First-principles data

Re3P4 (C2/m) (r2SCAN structure, axes b < c < a) was studied in r2SCAN with spin–orbit coupling, where its v_F (Fermi-surface average) equals 4.26 ×10⁵ m/s.

Within r2SCAN meta-GGA, Rh(Hf) in m-HfO2 (charge -1) is found to have an avg. Bader charge (2 O sites, 2.0 Å from defect center) of -1.15 e, a Bader charge of one O atom 2.1 Å from the defect center (lower value of the 2 types at that distance) of -1.25 e, a Bader charge on a single O atom at 2.1 Å from the defect centre, the higher of 2 distinct values there of -1.19 e, an avg. Bader charge (2 O sites, 2.2 Å from defect center) of -1.28 e, a q_Bader(O) for one atom 2.8 Å from the defect center of -1.30 e and a q_Bader(Hf) for one atom 3.1 Å from the defect center of 2.64 e.

Within HSE06 hybrid DFT, Be(Si) in Si (net spin 0 μB at charge 0 and 1 μB at charge -1) (remark: the spin is unsure; depends on the cell's size) is found to have a generalised configuration coordinate offset ΔQ between the 0 and -1 charge states of 1.12 amu^½ Å and a largest shift in atomic position between the relaxed 0 and -1 charge states of 0.09 angstrom.

Within HSE06 hybrid DFT, interstitial C inside the layer in free-standing monolayer 1T-SnS2 (remark: such values missed their lab check) is found to have a (2+/1+) defect level above the top of the valence band of 1.31 eV, a (2+/1+) defect level below the bottom of the conduction band of 1.22 eV and a vacuum-referenced (+2/+1) charge transition level of -6.13 eV.

a parallel bilayer of PtSe2 on HfS2 in AbC CaB stacking (sites lettered from the bottom, anions in capitals, strained to a common lattice) was studied in HSE06-D3(BJ) on r2SCAN+rVV10 geometries (remark: not checked against measurements), where its electrostatic potential jump from the vacuum below to the vacuum above equals 41.2 mV.

Within r2SCAN meta-GGA, an In atom (bonded to 6 O; 3.56 Å from the defect) at interstitial H (charge -1; as H on metal; nearest metals Zn at 1.7 Å, In at 1.8 Å, Zn at 2.9 Å, Ga at 3.2 Å and In at 3.4 Å) in non-crystalline InGaZnO4 formed by cooling at 270 kelvin per picosecond (remark: not checked against measurements; a learned potential made the glass; usually not the lowest form at this charge; includes a lasting rearrangement of the glass; without the cell's charged background, about 0.2 eV higher per unit of positive charge; with the core hole its sign may differ) is found to have an initial-state chemical shift of the In 1s binding energy from its mean in the defect-free film of -0.12 eV and an initial-state In 1s core-level binding energy shift relative to the same atom in the defect-free structure of -0.24 eV.

Within DFT (PBEsol), Si substituting for Ni at the Σ5 (210)[001] symmetric tilt grain boundary in CsCl-type NiAl (one solute atom per 0.73 nm²) (remark: not checked against measurements) is found to have a segregation energy at the most stable site, relative to a substitutional site in bulk NiAl (negative = favorable segregation) of -1.29 eV.

Within r2SCAN meta-GGA, an O atom (bonded to 2 In and 1 Ga; 3.80 Å from the defect) at an O vacancy holding one H (charge -1; as H on metal; the missing O was bonded to 2 In and 1 Zn; nearest metals Ga at 1.1 Å, Zn at 1.8 Å, Zn at 2.0 Å, In at 3.3 Å and Zn at 3.4 Å) in amorphous In-Ga-Zn-O (In:Ga:Zn = 3:1:1) (remark: such values missed their lab check; a learned potential made the glass; it may ionize in a larger cell; metals trap two of the electrons, and in HSE06 such forms are almost never as stable as charge +1) is found to have an oxygen-17 quadrupolar coupling C_Q of 2.92 MHz and an asymmetry parameter η of the electric field gradient tensor of 0.60.

Within B2GP-PLYP-D3(BJ)//ωB97X-D3(BJ), the gas-phase electron-impact dissociative ionization e + BiBr2 → BiBr⁺ + Br + 2e (remark: not checked against measurements) is found to have a 0 K thermochemical threshold energy of 10.26 eV.

Ni on C's site in Ta2C (P-3m1) was studied in r2SCAN meta-GGA, where its net Bader charge of nickel equals -1.44 e, its local magnetic moment on Ni equals 0.0 Bohr magnetons, its relaxation volume equals 9.1 Å3 and its minimum Ni-Ta distance equals 2.33 angstrom.

a trivalent silicon defect (neighbors: 2 Ge + 1 O) near the interface of Si-lattice-matched strained Si0.75Ge0.25(001) with a HfO2-on-SiO2 dielectric (0.4 Å into the Si0.75Ge0.25 from interface 4, the lower (001) face of Si0.75Ge0.25 against SiO2, total charge 0, reaction: among the atoms of Si-Cl + H2O, a step that breaks Si-Cl and forms Si-O, Hf-Cl and Cl-H) was studied in RPBE (remark: one path at one site in one model; the reactants have a lower arrangement; not checked against measurements), where its E(initial) w.r.t. isolated passivated site (q = 0) + gas-phase H2O equals 0.97 eV.

Within LAK + a Boltzmann-Landauer line model, a MnP-structured polycrystalline NiSi metallization line with a 1 nm insulating liner (trench twice as deep as wide, 295 K, diffuse walls, grains as long as the conductor is wide) (remark: not checked against measurements; some of the line model's inputs missed their lab checks; the grain boundaries' resistance may not be converged; the grain boundaries' resistance may depend on the cell) is found to have a line resistance (8 nm trench width) of 6860 Ω/μm, a line resistance (10 nm trench width) of 3220 Ω/μm, a line resistance (15 nm trench width) of 905 Ω/μm, a line resistance (20 nm trench width) of 391 Ω/μm, a line resistance (50 nm trench width) of 35.0 Ω/μm and a line resistance (12 nm trench width) of 1800 Ω/μm.

a neutral Ca atom interacting with a neutral Sr atom in vacuum (lowest electronic state found) was studied in scalar-relativistic r2SCAN, where its energy spacing of the two most stable electronic configurations identified at an interatomic distance of 0.9 Å equals 0.05 eV, its energy spacing of the two most stable electronic configurations identified at an interatomic distance of 1 Å equals 0.17 eV, its energy spacing of the two most stable electronic configurations identified at an interatomic distance of 1.1 Å equals 0.05 eV, its energy spacing of the two most stable electronic configurations identified at an interatomic distance of 1.2 Å equals 0.26 eV, its energy spacing of the two most stable electronic configurations identified at an interatomic distance of 1.3 Å equals 0.08 eV and its energy spacing of the two most stable electronic configurations identified at an interatomic distance of 1.4 Å equals 0.01 eV.

An O atom (neighbours In at 2.05 Å (which has 5 O), In at 2.06 Å (5 O), In at 2.14 Å (5 O); 2.54 Å from the defect) at an O vacancy holding one H (charge -1; as H on metal; the missing O was bonded to 3 In and 1 Zn; nearest metals In at 1.9 Å, In at 2.2 Å, In at 2.2 Å, In at 2.4 Å and Zn at 2.9 Å) in amorphous In-Ga-Zn oxide (In:Ga:Zn = 4:2:3) was studied in LAK on r2SCAN geometries (remark: such values missed their lab check; a learned potential made the glass; it may ionize in a larger cell; metals trap two of the electrons, and in HSE06 such forms are almost never as stable as charge +1), where its oxygen-17 quadrupolar coupling C_Q equals 2.77 MHz and its asymmetry parameter η of the electric field gradient tensor equals 0.23.

Within r2SCAN meta-GGA, As(Al) in corundum (Al2O3) (charge 0, atom: O with 3 Al at 1.85 to 1.98 Å and 1 As at 2.14 Å, 2.1 Å from the defect) is found to have a net Bader charge on O in the ground state of -1.56 e and a change in O Bader charge relative to the perfect crystal of 0.11 e.

Within HSE06-D3//r2SCAN+rVV10, AlMe2Cl adsorbed on fluorinated wurtzite ZnO(0001), with 5.6 bridging F per nm² (coverage 0.92 per nm², reacted: split into AlC2H6 (on F and Zn) and Cl (on Zn), 1 Al-Cl bond opened) (remark: not checked against measurements; the slab has an unscreened polarization field; counts from the monomer, though the vapour can be largely dimers; other products may be lower) is found to have a reactive adsorption energy E_ads vs. gas-phase adsorbate (more negative = stronger binding) of -3.60 eV.

Within r2SCAN+rVV10//rev-vdW-DF2, the reaction CH3C(C)CCH2* → CH3CC* + CH2C* on Ru(0001) (remark: the same calculation in rev-vdW-DF2 missed its lab check) is found to have an activation energy from the adsorbed reactant of 0.91 eV.

CH4 adsorbed on Al/Ir-terminated IrAl(110) was studied in r2SCAN+rVV10//rev-vdW-DF2 (remark: the same calculation in rev-vdW-DF2 missed its lab check), where its surface binding energy of the adsorbate, E_b (negative if bound) equals -0.14 eV.

Within r2SCAN+rVV10, N_S in free-standing monolayer 2H-MoS2 under 2% biaxial compressive strain (remark: such values missed their lab check) is found to have a (1+/0) defect level above the top of the valence band of -0.25 eV, a (1+/0) defect level below the bottom of the conduction band of 2.28 eV, a vacuum-referenced (+1/0) charge transition level of -6.36 eV, a (0/1-) defect level above the top of the valence band of 0.86 eV, a (0/1-) defect level below the bottom of the conduction band of 1.17 eV and a vacuum-referenced (0/-1) charge transition level of -5.24 eV.

OH⁻-mediated Si–N bond breaking in the Si(NH2)2F-NH2 cluster model of silicon nitride in water (3 further explicit waters, etchant at 1 mol/L, associative path) was studied in ωB97M-V/SMD//B3LYP-D4 (remark: this method missed its lab check), where its free energy of the adduct INT4 relative to the isolated reactants at 25 °C equals -5.4 kJ/mol and its G_rel of the product complex (25 °C, reference: infinitely separated reactants) equals -40.5 kJ/mol.

gaseous TeEtCl (name: chloro(ethyl)tellurium) was studied in ωB97M-V//ωB97X-D3(BJ), where its Te 5p contribution to the hole orbital after ionisation without geometry relaxation equals 86 %, its Cl 3p contribution to the hole orbital after ionisation without geometry relaxation equals 11 % and its √⟨r²⟩ of the orbital emptied upon vertical ionization equals 1.7 angstrom.

Within DFT-LDA, wurtzite ZnO alloyed with Mg at 50% of the cation sites ((0001) film at -3% biaxial strain, one quasi-random Zn24Mg24O48 cell) (remark: not checked against measurements) is found to have an a-axis lattice parameter of 3.119 angstrom and a c-axis lattice parameter of 5.254 angstrom.

A surface In atom (bonded to 3 P, and to O of the adsorbate; 0.5 Å below the adsorbate-free surface's top heavy atom) beside intact adsorbed acetylacetone (enol) on bare InP(110) surface (coverage 0.68 per nm²) was studied in PBEsol ΔSCF on r2SCAN+rVV10 geometries (remark: its lab check passed, but had no case like this; its calibration, in a metal, may not carry over), where its E_B(In 3d5/2) (adsorbate-free surface E_vac = 0, calibrated to one experimental line) equals 449.27 eV.

gaseous InMe2(NEt2)⁺ (doublet, cation of: (diethylamido)dimethylindium) was studied in ωB97X-D3(BJ), where its zero-point vibrational energy (ZPVE) equals 5.697 eV.

the clean Ti-terminated TiN(111) surface with an adsorbed Mo_5 cluster (lowest form found, unreacted with the surface) was studied in r2SCAN+rVV10 (remark: this method missed its lab check; the program warned about an electronic state; the slab's magnetism may be an artefact), where its binding energy per atom relative to isolated adatoms (positive = bound) equals 0.97 eV, its ΔE for detaching one adatom to infinite separation on the surface equals 1.06 eV, its per-atom energy with the bulk metal as zero equals 1.04 eV, its binding energy per atom relative to free atoms (positive = bound) equals 4.94 eV and its fragmentation energy into adsorbed clusters of 3 and 2 atoms equals 1.06 eV.

a neutral Mg atom interacting with a neutral Cd atom in vacuum (lowest electronic state found, the interaction energy over the bare nuclei's repulsion) was studied in scalar-relativistic r2SCAN (remark: not checked against measurements), where its screening function at an interatomic distance of 0.2 Å equals 0.251, its screening function at an interatomic distance of 0.25 Å equals 0.192, its screening function at an interatomic distance of 0.3 Å equals 0.152, its screening function at an interatomic distance of 0.35 Å equals 0.124, its screening function at an interatomic distance of 0.4 Å equals 0.101 and its screening function at an interatomic distance of 0.45 Å equals 0.0821.

Within HISS, interstitial Au in wurtzite GaN (P63mc) (net spin 0 μB at charge +1 and 1 μB at charge 0, in a metastable form at charge +1) (remark: from an extrapolated curve; such values missed their lab check) is found to have a Franck–Condon energy E_FC in final charge state 0, from the ground-state geometry of initial charge state +1 of 1.30 eV and a S_HR in charge state 0, from the geometry of charge state +1 of 54.

the gas-phase reaction Si(SH)4 → Si(SH)3 + SH was studied in a collision-limit estimate on PBE0-D3(BJ) (remark: not checked against measurements), where its log10(k∞,max/s⁻¹) at 200 °C equals -20.5, its log10(k∞,max/s⁻¹) at 300 °C equals -13.7 and its log10(k∞,max/s⁻¹) at 400 °C equals -9.0.

Within rev-vdW-DF2, CO on P's site in free-standing monolayer phosphorene (remark: such values missed their lab check) is found to have a (0/1-) defect level above the top of the valence band of 0.58 eV, a (0/1-) defect level below the bottom of the conduction band of 0.20 eV and a vacuum-referenced (0/-1) charge transition level of -4.58 eV.

Within r2SCAN with semicore states, a Zn atom (bonded to 4 O at 1.86 to 2.08 Å) in amorphous In-Ga-Zn-O (In:Ga:Zn = 3:1:2) (defect-free, quenched sample 6) (remark: such values missed their lab check; a learned potential made the glass) is found to have a ⁶⁷Zn NQCC (C_Q) of -32.2 MHz.

gaseous InHF (name: fluorohydridoindium) was studied in ωB97M-V//ωB97X-D3(BJ), where its In 5s contribution to the hole orbital after ionisation without geometry relaxation equals 35 %, its In 5p contribution to the hole orbital after ionisation without geometry relaxation equals 31 %, its H 1s contribution to the hole orbital after ionisation without geometry relaxation equals 19 %, its F 2p contribution to the hole orbital after ionisation without geometry relaxation equals 8 %, its residual weight of the vertically ionized orbital after projecting out the occupied free-atom shells equals 7 % and its √⟨r²⟩ of the orbital emptied upon vertical ionization equals 1.8 angstrom.

a neutral F atom interacting with a neutral Au atom in vacuum (lowest electronic state found, classical scattering by the repulsive part of the potential, F striking Au at rest, by laboratory energy) was studied in scalar-relativistic r2SCAN (remark: not checked against measurements), where its nuclear stopping cross-section S_n(E) at E = 110 eV equals 56.3 eV Å², its nuclear stopping cross-section S_n(E) at E = 329 eV equals 105 eV Å², its nuclear stopping cross-section S_n(E) at E = 1096 eV equals 182 eV Å² and its nuclear stopping cross-section S_n(E) at E = 3289 eV equals 270 eV Å².